Compound	Symmetry	System	Functional	Remark	Total magnetization of the cell [μ_B]	Maximum site-projected spin moment [μ_B]
hexagonal BP	#194	Si_{P}, substituted fraction x = 1/18	rev-vdW-DF2	doubtful	0.437	0.049
orthorhombic SbSeBr	#62	neutral Se_{Br}, 24-site supercell	PBE+D3	doubtful: the moment doesn't fit the electron count, so bands are partly filled on this k-mesh	0.778	0.297
rhombohedral Ga3InP4	#160	neutral Ga_{P} (site 3 of 4), 32-site supercell	PBEsol	doubtful	0.129	0.011
trigonal Zn3Cd3S5Te	#156	Al_{Zn} (site 1 of 3), substituted fraction x = 1/9	PBE0	doubtful	0.000	0.000
rhombohedral ZrMnO3	#148	neutral Mn_{i}, 40-site supercell	optB86b-vdW	-	3	4.350
WMoO6	P4/nmm	neutral O vacancy (next to 1 Mo), 32-atom cell	PBEsol	doubtful	0.218	0.017
α-GaLiO2	#166	N_{O}, substituted fraction x = 1/14	r2SCAN	-	1	0.529
rhombohedral Al3GaO6	#146	Hg_{Al} (site 3 of 3), substituted fraction x = 1/12	revPBE+D3(BJ)	-	1	0.176